DFT results

MnN [I4/mmm], -1% biaxial strain in the (001) plane; PBEsol+SOC; electronic DOS in a window of about ±0.4 eV centered on the Fermi energy 0.578 states/eV per atom; highest spin moment of any atom 2.852 Bohr magnetons; maximum absolute site-resolved orbital moment m_orb 0.004 Bohr magnetons; vs measured: unstrained MnN (θ, tetragonally distorted rocksalt, I4/mmm): ordered moment 3.3 μB (for Mn, 298 K, neutron powder diffraction)
MgIn4S3 [P2/c, No. 13]; GGA-PBEsol; electronic DOS in a window of about ±0.4 eV centered on the Fermi energy 0.295 states/eV per atom
orthorhombic CoMnSi, [010] axis strained uniaxially by +2%; r²SCAN; electronic DOS in a window of about ±0.4 eV centered on the Fermi energy 0.297 states/eV per atom; spin polarization near EF 4.13 %; highest spin moment of any atom 3.445 Bohr magnetons; strain energy Es 2.817 meV/atom; σ_uniaxial (tensile > 0) 3.887 GPa; vs measured: unstrained CoMnSi (TiNiSi type, Pnma): ordered moment 2.6 μB (for Mn)
Fe10WCr [Cm, No. 8]; HSE; electronic DOS in a window of about ±0.4 eV centered on the Fermi energy 0.814 states/eV per atom